DFT results

When Cd3HgZn2Te3Se3 (space group Cm, monoclinic) is calculated with Stillinger-Weber (force field), the polycrystalline shear modulus in the Voigt-Reuss-Hill approximation is 23.97 GPa, the Hill-averaged Young's modulus is 62.45 GPa, the maximum phonon frequency at Γ (simulation cell) is 291.4 cm^-1, the ΔH_mix relative to Cd3HgZn2Te6 (Cm) and Cd3HgZn2Se6 (Cm) is 4.967 meV/atom, the Poisson's ratio νH in the Hill approximation is 0.303 and the longitudinal sound speed in the polycrystalline material is 3.708 km/s.
When tetragonal zircon BiVO4 (space group I41/amd, tetragonal) is calculated with PET-OMAD-S (machine-learned potential), the polycrystalline shear modulus in the Voigt-Reuss-Hill approximation is 35.14 GPa, the Hill-averaged Young's modulus is 95.82 GPa, the stiffness matrix element C11 is 195.3 GPa, the stiffness matrix element C12 is 44.29 GPa, the stiffness matrix element C13 is 82.99 GPa and the stiffness matrix element C33 is 269.5 GPa.
When ordered Mg0.8Zn0.2Se (space group R-3m, rhombohedral) is calculated with MACE-MPA-0 (machine-learned potential), the polycrystalline shear modulus in the Voigt-Reuss-Hill approximation is 36.59 GPa, the Hill-averaged Young's modulus is 91.99 GPa, the stiffness matrix element C11 is 114.6 GPa, the stiffness matrix element C12 is 39.99 GPa, the stiffness matrix element C13 is 35.02 GPa and the stiffness matrix element C33 is 118.8 GPa.
When CaMg3Au4 (space group P4/mmm) is calculated with PET-MAD-S 1.6 (machine-learned potential), the polycrystalline shear modulus in the Voigt-Reuss-Hill approximation is 23.58 GPa, the Hill-averaged Young's modulus is 63.59 GPa, the stiffness matrix element C11 is 109.5 GPa, the stiffness matrix element C12 is 37.30 GPa, the stiffness matrix element C13 is 60.18 GPa and the stiffness matrix element C33 is 95.82 GPa.
We ran PET-MAD-S 1.6 (machine-learned potential) on ordered In0.8Al0.2As0.2Sb0.8 (space group R3m, rhombohedral) and found that its polycrystalline shear modulus in the Voigt-Reuss-Hill approximation is 22.87 GPa, its Hill-averaged Young's modulus is 58.99 GPa, its stiffness matrix element C11 is 78.67 GPa, its stiffness matrix element C12 is 30.29 GPa, its stiffness matrix element C13 is 27.81 GPa and its stiffness matrix element C33 is 92.39 GPa.
We ran PET-MAD-S 1.6 (machine-learned potential) on Ga3Al3P4As2 (space group Pmm2, orthorhombic) and found that its polycrystalline shear modulus in the Voigt-Reuss-Hill approximation is 45.47 GPa, its Hill-averaged Young's modulus is 113.1 GPa, its Poisson's ratio νH in the Hill approximation is 0.244, its Vickers hardness HV from an empirical formula is 6.866 GPa, its longitudinal sound speed in the polycrystalline material is 6.037 km/s and its transverse sound velocity vt of the polycrystalline aggregate is 3.513 km/s.
We ran PET-MAD-S 1.6 (machine-learned potential) on NaCd2GaSeS3 (space group Cm, monoclinic) and found that its polycrystalline shear modulus in the Voigt-Reuss-Hill approximation is 14.10 GPa, its Hill-averaged Young's modulus is 38.44 GPa, its maximum phonon frequency at Γ (simulation cell) is 340.0 cm^-1, its ΔH_mix relative to NaCd2GaS4 (I-42m) and NaCd2GaSe4 (I-42m) is 1.458 meV/atom, its Poisson's ratio νH in the Hill approximation is 0.363 and its longitudinal sound speed in the polycrystalline material is 3.999 km/s.
We ran PET-OMAD-S (machine-learned potential) on IrAgCu3 (space group Cm, monoclinic) and found that its polycrystalline shear modulus in the Voigt-Reuss-Hill approximation is 66.98 GPa, its Hill-averaged Young's modulus is 178.1 GPa, its Poisson's ratio νH in the Hill approximation is 0.330, its longitudinal sound speed in the polycrystalline material is 4.610 km/s, its transverse sound velocity vt of the polycrystalline aggregate is 2.324 km/s and its Debye temperature derived from elastic moduli is 328.8 K.
When ordered Hf0.5Zr0.5TaV2Ge2 (space group I4mm, tetragonal) is calculated with MACE-MPA-0 (machine-learned potential), the polycrystalline shear modulus in the Voigt-Reuss-Hill approximation is 66.64 GPa, the Hill-averaged Young's modulus is 177.7 GPa, the maximum phonon frequency at Γ (simulation cell) is 293.4 cm^-1, the ΔH_mix relative to HfTaV2Ge2 (P4mm) and ZrTaV2Ge2 (P4mm) is -0.576 meV/atom, the Poisson's ratio νH in the Hill approximation is 0.333 and the longitudinal sound speed in the polycrystalline material is 5.225 km/s.
When YScZnNi (space group F-43m, cubic) is calculated with SevenNet-l3i5 (machine-learned potential), the polycrystalline shear modulus in the Voigt-Reuss-Hill approximation is 20.26 GPa, the Hill-averaged Young's modulus is 55.88 GPa, the stiffness matrix element C11 is 107.1 GPa, the stiffness matrix element C12 is 61.61 GPa, the stiffness matrix element C44 is 18.75 GPa and the Poisson's ratio νH in the Hill approximation is 0.379.
We ran PET-OMat-S (machine-learned potential) on ScPtAg (space group I4mm, tetragonal) and found that its polycrystalline shear modulus in the Voigt-Reuss-Hill approximation is 35.63 GPa, its Hill-averaged Young's modulus is 96.16 GPa, its stiffness matrix element C11 is 132.6 GPa, its stiffness matrix element C12 is 111.8 GPa, its stiffness matrix element C13 is 80.81 GPa and its stiffness matrix element C33 is 148.3 GPa.
When K3Ag3P2 (space group R-3m, rhombohedral) is calculated with MACE-MPA-0 (machine-learned potential), the polycrystalline shear modulus in the Voigt-Reuss-Hill approximation is 8.15 GPa, the Hill-averaged Young's modulus is 21.92 GPa, the stiffness matrix element C11 is 38.83 GPa, the stiffness matrix element C12 is 11.72 GPa, the stiffness matrix element C13 is 16.47 GPa and the stiffness matrix element C33 is 48.95 GPa.
We ran PET-OMat-S (machine-learned potential) on MoCuAl2 (space group P4/mmm) and found that its polycrystalline shear modulus in the Voigt-Reuss-Hill approximation is 76.15 GPa, its Hill-averaged Young's modulus is 194.7 GPa, its stiffness matrix element C11 is 208.6 GPa, its stiffness matrix element C12 is 110.3 GPa, its stiffness matrix element C13 is 115.4 GPa and its stiffness matrix element C33 is 221.1 GPa.
When ZrSn3S3Se5 (space group P3m1, trigonal) is calculated with rVV10, the polycrystalline shear modulus in the Voigt-Reuss-Hill approximation is 18.95 GPa, the Hill-averaged Young's modulus is 48.20 GPa, the stiffness matrix element C11 is 104.0 GPa, the stiffness matrix element C12 is 28.93 GPa and the stiffness matrix element C13 is 16.17 GPa.
We ran LDA on NaCl-type LiBr and found that its polycrystalline shear modulus in the Voigt-Reuss-Hill approximation is 22.01 GPa, its Hill-averaged Young's modulus is 54.16 GPa, its stiffness matrix element C11 is 62.58 GPa, its stiffness matrix element C12 is 18.95 GPa, its stiffness matrix element C44 is 22.14 GPa and its maximum phonon frequency at Γ (simulation cell) is 223.6 cm^-1. Experiment gives it a shear modulus of 15.06 GPa (rock salt, 295 K, Hill average of single-crystal elastic constants, ultrasonic pulse), a Young's modulus of 37.67 GPa (NaCl structure, polycrystal, 298 K, Voigt-Reuss-Hill average of single-crystal constants, from single-crystal elastic constants), a C11 of 39.2 GPa (NaCl type, single crystal, 300 K, adiabatic), a C12 of 18.8 GPa (single crystal, 298 K) and a C44 of 19.3 GPa (NaCl structure, single crystal, 298 K, adiabatic, ultrasonic).
When Fe5Ga (space group C2/m, monoclinic) is calculated with PET-OMat-S (machine-learned potential), the polycrystalline shear modulus in the Voigt-Reuss-Hill approximation is 76.67 GPa, the Hill-averaged Young's modulus is 194.0 GPa, the Poisson's ratio νH in the Hill approximation is 0.265, the longitudinal sound speed in the polycrystalline material is 5.419 km/s, the transverse sound velocity vt of the polycrystalline aggregate is 3.063 km/s and the Debye temperature derived from elastic moduli is 445.3 K.